DFT results

Within HSEsol, a 2D form of GaSe (uniaxially strained by -0.8% along a shortest lattice vector) is found to have a computed direct band gap of 3.178 eV.

Within HSE06@PBE, Hf3ZrO8 in P1, no. 1 is found to have a computed direct band gap of 5.871 eV.